Computed values

Crystal	Symmetry	System	Method	Remark	Result
Mo<sub>2</sub>S<sub>3</sub>Te	Pmm2, no. 25	-	DD-RSH-CAM	-	calculated widest gap near the Fermi level 0.809 eV; calculated gap between filled and empty levels 0.809 eV
(11-20) MnRhAs surface	P6<sub>3</sub>mc, no. 186	6.0 Å film	DFT-PBEsol	-	surface energy 1.5 J/m2
Hf<sub>2</sub>TaS<sub>4</sub>Te<sub>2</sub>	P3m1, no. 156	-	HSE06+D3(BJ)	-	density of states within about 0.4 eV of the Fermi level 0.285 states/eV per atom
Mg<sub>2</sub>B	P-3m1, no. 164	-	rev-vdW-DF2	doubtful: it includes the strain energy of another functional's geometry	energy of formation -0.1 eV/atom
(11-20) CoPt<sub>2</sub>Ni<sub>3</sub> surface	P3m1, no. 156	3.9 Å film	DFT-r2SCAN	-	density of states within about 0.2 eV of the Fermi level 0.938 states/eV per atom; spin polarisation near the Fermi level -54.54 %; largest spin moment on one atom 2.189 μB
Ta<sub>5</sub>Ga<sub>2</sub>C<sub>3</sub>	R-3m, no. 166	-	DFT-r2SCAN	-	energy of formation -0.6 eV/atom
Mn4CoAl5	P4/mmm	(110) surface, 7.8 Å film	DFT-PBEsol	-	work function 4.7 eV
(110) Sc<sub>2</sub>RuCo surface	P4/mmm, no. 123	11.1 Å film	DFT-r2SCAN	-	surface energy 2.1 J/m2